{"formula": "HfO2", "sg": "Pca21", "case": "Mg on Hf's site next to a vacancy of O, charge -1, spin 1/2, on the O site with 3 Hf at a mean 2.10 Å, about C1 symmetry, nucleus: O with 4 Hf at 2.10 to 2.32 Å, 2.2 Å from the atom with the most spin", "xc": "HSE06 hybrid DFT", "remark": "the electron may be partly the host's own", "isotropic ¹⁷O hyperfine coupling a [MHz]": -17.9, "axial ¹⁷O hyperfine coupling b (A∥ = a + 2b) [MHz]": -4.70, "quadrupole coupling eQVzz/h of ¹⁷O [MHz]": -1.02, "field-gradient asymmetry η": 0.84, "net spin on the atom (in its Voronoi cell) [electrons]": 0.076, "net s spin on the atom (in its PAW sphere) [electrons]": 0.002}
{"formula": "α-Al2O3", "sg": "R-3c", "case": "complex of substitutional silicon on the aluminum site and substitutional calcium on the aluminum site (Si_{Al}–Ca_{Al}), charge +1, spin 1/2, about C1 symmetry, nucleus: O with 4 Al at 1.87 to 2.18 Å and 1 O at 2.12 Å, with the most spin", "xc": "DD-PBE0 on HSE06 geometries", "isotropic ¹⁷O hyperfine coupling a [MHz]": -66.6, "axial ¹⁷O hyperfine coupling b (A∥ = a + 2b) [MHz]": -84.8, "quadrupole coupling eQVzz/h of ¹⁷O [MHz]": -8.89, "net spin on the atom (in its Voronoi cell) [electrons]": 0.514}
{"formula": "MgO", "case": "complex of an oxygen-site vacancy and substitutional nitrogen on the oxygen site (V_{O}–N_{O}), charge 0, spin 1/2, about C2v symmetry, nucleus: O with 6 Mg at 2.09 to 2.14 Å, 2.09 Å from the atom with the most spin", "xc": "DD-PBE0 on HSE06 geometries", "isotropic ¹⁷O hyperfine coupling a [MHz]": -17.4, "axial ¹⁷O hyperfine coupling b (A∥ = a + 2b) [MHz]": -3.26, "quadrupole coupling eQVzz/h of ¹⁷O [MHz]": -0.50, "net spin on the atom (in its Voronoi cell) [electrons]": 0.021}
{"formula": "monoclinic ZrO2", "sg": "P21/c", "case": "Hf on Zr's site next to interstitial O, charge -1, spin 1/2, about C1 symmetry, nucleus: O with 2 O at 2.04 to 2.33 Å and 3 Zr at 2.11 to 2.35 Å, part of the defect and with the most spin", "xc": "r²SCAN on HSE06 geometries", "remark": "this charge is never the stable one; in a test radical the isotropic part was over 25% off the all-electron value", "isotropic ¹⁷O hyperfine coupling a [MHz]": -87.5, "axial ¹⁷O hyperfine coupling b (A∥ = a + 2b) [MHz]": -93.4}
{"formula": "beta-Ga2O3", "sg": "C2/m", "case": "substitutional silver on the gallium site (Ag_{Ga}), charge 0, spin 1, on the Ga site with 6 O at a mean 2.00 Å, about Cs symmetry, nucleus: O with 2 Ga at 1.81 to 1.82 Å and 1 Ag at 2.08 Å, 2.08 Å from the atom with the most spin", "xc": "DD-PBE0 on HSE06 geometries", "isotropic ¹⁷O hyperfine coupling a [MHz]": -46.8, "axial ¹⁷O hyperfine coupling b (A∥ = a + 2b) [MHz]": -11.8, "quadrupole coupling eQVzz/h of ¹⁷O [MHz]": 7.53, "net spin on the atom (in its Voronoi cell) [electrons]": 0.136}